compound & space group & system & method & result \\
\hline
tetragonal InMg2AgTe4 & No. 82 & light: sun, lifetime: 1, gap: HSE06, bands: semilocal & a photovoltaic cell's simulation (drift-diffusion, with HSE06's gap and AMSET on r²SCAN's bands) & solar-to-electric conversion efficiency 17.7 %; open-circuit voltage under solar illumination 1.01 V; short-circuit responsivity under the solar spectrum 217 mA/W; J–V curve fill factor under solar irradiation 81 % \\
trigonal Mo3C2 & No. 164 & - & r2SCAN & atomic volume 11.6 A^3/atom \\